First-principles data

CsGeBrI2 (P1), neutral I_Ge center, relative to the pure elements, supercell of 30 atoms by LDA (remark: doubtful: it includes the strain energy of another functional's geometry) => ΔEf 0.9 eV
WMo2S6 (Cm), sheet, 4 layers by r2SCAN+D3(BJ) => hole eff. mass (directional harmonic avg.) 0.834 mₑ
Zn3Cu2Au3(10-10) surface (P-62m), 6.0 Å thick film by r2SCAN => vacuum work function 4.5 eV
PtFe5(11-20) surface (R-3m), 3.9 Å thick film by HSE06 (remark: not the ground state; doubtful) => spin polarisation in the vicinity of the Fermi level -5.57 %